Simulation summary

compound & system & functional & remark & Si–Si distance at the transition state (breaking bond) [Å] & magnitude of the imaginary vibrational wavenumber at the saddle point, slab kept rigid [cm^-1] & transition-state net Bader charge of the adsorbate [e] & ZPE correction to E$_{a}$,fwd [eV] \\
\hline
reaction Si3H8* → SiH3SiH2* + SiH3* on Si-terminated PtSi(011) (axes b < a < c) precovered with 3.8 CH2CHCH2 per nm² & surface cell area 1.58 nm² & rev-vdW-DF2 & the layer rearranges into a higher form than its reference, and a lower one may exist; a lower path, on which other bonds change too, may exist & 2.53 & 149 & -0.08 & -0.05 \\